Within DFT (r2SCAN), a (11-20) slab of Au4GaSc2Zn (R-3m) (11.5 Å thin film) is found to have an average nearest-neighbor distance ⟨dNN⟩ of 2.723 Å, a geometric slab thickness excluding atomic radii of 10.21 Å and a shortest interatomic distance d_min of 2.615 Å.

Within DFT (r2SCAN), AlIn2Sc5 (I4/mmm) is found to have a computed electronic band gap of 0.00 eV.

The (110) surface of CoNi2B (Cmcm) (7.8 Å film) was studied in DFT (r2SCAN) (remark: doubtful), where its WF equals 4.74 eV.

Within SevenNet-0 (machine-learned potential), a (100) slab of Li2O (lithium oxide) (P42/mnm) (10.7 Å thin film) is found to have a surface energy of 0.67 J m⁻².

The (10-11) surface of Pt3Ag2 (R-3m) (9.6 Å film) was studied in hybrid DFT (HSE06), where its WF equals 4.92 eV.

Within LDA+SOC, a sheet of 1T-palladium diselenide (4-layer) is found to have a DOS within ~0.2 eV of EF of 0.417 states/eV per atom.

Cu7Ir (Pmmm) was studied in hybrid DFT (HSE06), where its computed electronic band gap equals 0.00 eV.

Nb replacing Zr in Ga2PtZr2 (P4/mbm) (1 of 12 replaced) was studied in optB88-vdW (remark: doubtful: it includes the strain energy of another functional's geometry), where its substitution energy equals 1.07 eV.

Cl4Cs2I2Mo (I4/mmm) was studied in DFT-PBEsol, where its DOS within ~0.4 eV of EF equals 0.418 states/eV per atom, its spin polarization around the Fermi energy equals 99.23 % and its largest local magnetic moment (spin contribution) equals 1.439 Bohr magnetons.

A (311) slab of L12 MnPt3 (4.7 Å thin film) was studied in DFT-PBEsol (remark: doubtful: the result may have an error that comes from the set-up or the analysis), where its largest local magnetic moment (spin contribution) equals 3.826 Bohr magnetons.

A (001) slab of GeSi5 (P2/c) (hydrogen-terminated film, 4.1 Å thick) was studied in DFT (LDA), where its computed electronic band gap equals 2.59 eV.

Within PBEsol+U+D4, a sheet of NpSeO5 (P21/m) (2 layers) is found to have a largest local magnetic moment (spin contribution) of 0.803 Bohr magnetons.

Within DFT (r2SCAN), Cd replacing vanadium in MgO3V (Cmcm) (1 of 8 replaced) is found to have a total spin magnetic moment of the cell of 5 Bohr magnetons and a largest local magnetic moment (spin contribution) of 0.820 Bohr magnetons.

Within rev-vdW-DF2, S replacing Se (site 5 of 7) in ScSe7Y4 (Cm) (1 of 21 replaced) (remark: doubtful: it includes the strain energy of another functional's geometry) is found to have a substitution energy of -0.59 eV.

A neutral Zn vacancy (site 6 of 7) in CdZn7O8 (P3m1) (64-atom cell) was studied in DFT (LDA) (remark: doubtful: the moment doesn't fit the electron count, so bands are partly filled on this k-mesh), where its total spin magnetic moment of the cell equals 1.465 Bohr magnetons and its largest local magnetic moment (spin contribution) equals 0.269 Bohr magnetons.

Within r²SCAN+rVV10, the (110) surface of Co2V2O7 (C2/m) (9.8 Å film) (remark: doubtful: it includes the strain energy of another functional's geometry) is found to have a surface energy of 0.69 J m⁻².

A (010) film of Sc7Rh2Se2 (about 14 Å thick (on the ordered crystal's own axes), with Co for the outermost Rh) was studied in DFT (r2SCAN), where its magnetic moment equals 0.01 μ_B/atom.

Within rev-vdW-DF2, CdPb2S3 (Imm2) is found to have an average electron effective mass of 0.23 m_0.

Within HSEsol, neutral Zr on the Mo site in Mo2Zr Laves phase (periodic cell with 24 atoms) is found to have a DOS within ~0.4 eV of EF of 0.461 states/eV per atom.

Within HSEsol, the (010) surface of Sc4BBrCl4 (C2/m) (3.6 Å film) (remark: doubtful: it includes the strain energy of another functional's geometry) is found to have a surface energy of 0.78 J m⁻².

Within PBE0-1/3, ordered MoSSe0.5Te0.5 (P-6m2) is found to have a computed max. energy gap near EF of 1.685 eV and a computed E_LUMO − E_HOMO of 1.685 eV.

Within DFT-PBEsol, substitutional Hf in fcc nickel (1 of 27 replaced) is found to have a substitution energy of -1.16 eV.

Within DFT-PBEsol, Hf replacing Sc in CSc6Si2 (Fm-3m) (1 of 24 replaced) is found to have a DOS within ~0.4 eV of EF of 0.892 states/eV per atom.

Si substituting for In (8-fold site) in Sr3Mg2In9 (C2/m) (1 in 18) was studied in hybrid DFT (HSE06), where its substitution energy equals 1.06 eV.

Be2Hf (P6/mmm) was studied in DFT-PBEsol, where its mean atomic volume equals 12.8 Å³/atom.

Within DFT-PBEsol, a (110) slab of GaMgSc (F-43m) (9.0 Å thin film) is found to have a surface energy of 1.14 J m⁻².

Within DFT-PBEsol, Sb3Te2 (R-3m) is found to have a computed electronic band gap of 0.00 eV.

F7Na2NiV (Imma) was studied in DFT (r2SCAN) (remark: not the ground state; doubtful), where its computed max. energy gap near EF equals 1.081 eV.

Within HISS, La2Rh3Ge (P63/mmc) is found to have a computed electronic band gap of 0.00 eV.

Ga3Ir4Mn (I4/mmm) was studied in DFT-PBEsol, where its DOS within ~0.4 eV of EF equals 0.339 states/eV per atom, its spin polarization around the Fermi energy equals 57.00 % and its largest local magnetic moment (spin contribution) equals 3.560 Bohr magnetons.

A (010) slab of ordered Hg0.2Zn0.8Se0.2Te0.8 (Cm) (6.4 Å thin film) was studied in hybrid DFT (HSE06), where its computed electronic band gap equals 2.38 eV.

Within DFT-PBEsol, Ir3La2Si4Ti (C222) is found to have a DOS within ~0.4 eV of EF of 0.646 states/eV per atom.